La-Ni-Pd compound La₃NiPd₂ (P2₁/m) | DFT (r2SCAN) | Ni-site Vzz: 2.60 ×10²¹ V/m² | EFG asymmetry parameter η at the Ni site: 0.02 | Ni quadrupolar coupling constant CQ (absolute value): 10.2 MHz | Ni NQR frequency ν_NQR (highest line): 5.10 MHz
Ba₇Au₄P (barium gold phosphide) (Cm) | DFT (r2SCAN) | number of electrons in occupied 5p states per Ba atom: 6.0 | centre of gravity of the occupied Ba 5p states with respect to the Fermi energy: -14.38 eV | number of electrons in occupied 5d states per Au atom: 9.9 | centre of gravity of the occupied Au 5d states with respect to the Fermi energy: -4.69 eV | number of electrons in occupied 3p states per P atom: 5.0 | centre of gravity of the occupied P 3p states with respect to the Fermi energy: -1.89 eV
MgGaAlTe2Se2 (P1) | r2SCAN+rVV10 | number of electrons in occupied 4s states per Ga atom: 1.1 | band center ε_4s − E_VBM of occupied Ga states: -6.84 eV | number of electrons in occupied 4p states per Ga atom: 1.8 | number of electrons in occupied 3p states per Al atom: 1.8 | number of electrons in occupied 5s states per Te atom: 1.7 | band center ε_5s − E_VBM of occupied Te states: -10.47 eV
LaSeF (Pnma) | r2SCAN+rVV10 | La-site Vzz: -5.16 ×10²¹ V/m² | EFG asymmetry parameter η at the La site: 0.83 | La quadrupolar coupling constant CQ (absolute value): 25.7 MHz | La NQR frequency ν_NQR (highest line): 5.10 MHz | Se-site Vzz: -0.97 ×10²¹ V/m² | EFG asymmetry parameter η at the Se site: 0.78
Fr2OsBr6 (Fm-3m) | r2SCAN+rVV10 | electron effective mass: 20.00 m0
La₄CoN (lanthanum cobalt nitride) (C2/m) | r2SCAN+rVV10 | average Bader charge of La: 0.84 e | average Bader charge of Co: -1.58 e | average Bader charge of N: -1.78 e
FePdBr₅ (iron palladium bromide) (C2/c) | r2SCAN+U+rVV10 | m*e (∥ layers): 0.74 m0 | electron effective mass for density of states calculations: 2.5 m0 | 300 K effective density of conduction-band states NC: 9.7e+19 cm⁻³ | spacing of the two lowest conduction bands in the spin channel of the CBM: 0.03 eV | hole effective mass: 2.3 m0 | in-plane mh*: 3.7 m0
CuBeGaSe₃ (copper beryllium gallium selenide) (Cm) | DFT (r2SCAN) | energy separation between the two highest valence bands: 0.40 eV
V-Ni-Pd compound V₂NiPd (P4/mmm) | DFT (r2SCAN) | wavelength at the reflectance minimum: 540 nm | minimum reflectance of the dip: 57 %
La-Zn-Sn compound La₈Zn₂Sn (C2/m) | DFT (r2SCAN) | absorption cross section per unit volume of a small sphere in water from 400 to 700 nm: 17 μm²/μm³ | absorption cross section per unit volume of a small sphere in water from 700 to 1350 nm: 3.8 μm²/μm³
Ca₃Cu₄Si₂ (calcium copper silicide) (C2/m) | DFT (r2SCAN) | lightness (L*): 80 | redness (a*): -2 | yellowness (b*): 5 | chroma in the CIE L*a*b* colour space: 5
Pd-Ag-Ga compound Pd₂Ag₅Ga (Pbam) | DFT (r2SCAN) | PDOS(EF) of palladium 4d orbitals per eV per atom of Pd: 0.26 | PDOS(EF) of silver 4d orbitals per eV per atom of Ag: 0.043 | PDOS(EF) of gallium 4s orbitals per eV per atom of Ga: 0.11 | PDOS(EF) of gallium 4p orbitals per eV per atom of Ga: 0.54
Ce₂AcUO₈ (cerium actinium uranium oxide) (Pmmm) | r2SCAN+U | average Bader charge of Ce: 2.42 e | average Bader charge of Ac: 2.28 e | average Bader charge of U: 2.87 e | average Bader charge of O: -1.25 e
Sc2Zr2Zn (I4/mmm) | DFT (r2SCAN) | imaginary part of the dielectric constant due to interband transitions at 0.5 eV: 104 | imaginary part of the dielectric constant due to interband transitions at 0.75 eV: 62 | imaginary part of the dielectric constant due to interband transitions at 1 eV: 43 | imaginary part of the dielectric constant due to interband transitions at 1.25 eV: 30 | imaginary part of the dielectric constant due to interband transitions at 1.5 eV: 22 | imaginary part of the dielectric constant due to interband transitions at 2 eV: 14
Hf3MnCo8 (R3m) | DFT (r2SCAN) | mean atomic volume: 13.2 Å³/atom
RbAuGeSe3 (C2/m) | r2SCAN+rVV10 | energy separation between the two highest valence bands: 0.03 eV